rutile TiO2 supercell (8 formula units) containing 1 oxygen vacancy and 2 Ga substituting for Ti, lowest-energy configuration found, (101) film coherently strained to MoO2, space group P1, ideal rutile axes by DFT (PBEsol) (remark: not checked against measurements; for one orientation of the dopants; the film keeps a shear from its dopants' order) => a-axis lattice constant 4.624 angstrom, unit cell parameter b 4.848 angstrom, c-axis lattice constant 2.935 angstrom
rock salt ZnS with Ca on 50% of the cation sites, stress-free, one quasi-random Zn24Ca24S48 cell by DFT-LDA (remark: not checked against measurements) => a-axis lattice constant 5.341 angstrom
layered hexagonal AlN alloyed with In and Y (16.7% and 16.7% of the cation sublattice, respectively), flat layers imposed, fully relaxed Al32In8Y8N48 supercell, one special quasi-random structure by r2SCAN meta-GGA (remark: not checked against measurements) => a-axis lattice constant 3.477 angstrom, c-axis lattice parameter 4.518 angstrom
NaCl-type Al0.75Sc0.25N with silicon substituting for 4.17% of the cations and carbon for 4.17% of the anions, fully relaxed Al34Sc12Si2C2N46 supercell, one special quasi-random structure by DFT-LDA (remark: not checked against measurements) => a-axis lattice constant 4.140 angstrom